With PBEsol at r2SCAN's lattice, we obtain for N in an interstitial position next to C on a lattice site in diamond cubic silicon (charge state 0, C1 symmetry) a N–Si separation averaged over 3 neighbours of the defect's nitrogen atom (64-site supercell, single-k-point sampling) of 1.774 Å and a C–Si separation averaged over 2 neighbours of the defect's carbon atom (64-site supercell, single-k-point sampling) of 1.949 Å.